Computed values

[PBEsol on r²SCAN+rVV10 geometries] anatase TiO2 co-doped with 1 Sb on Ti and 1 N on O sites per 16 formula units, most favorable arrangement found, cell and ions relaxed, space group Pm, axes referred to ideal anatase, a ≤ b (remark: not checked against measurements): mean Born effective charge of O along a = -3.21 e, mean Born effective charge of O along b = -3.13 e, mean Born effective charge of O along c = -2.80 e, mean Born effective charge of N along a = -1.40 e, mean Born effective charge of N along b = -4.48 e, mean Born effective charge of N along c = -3.47 e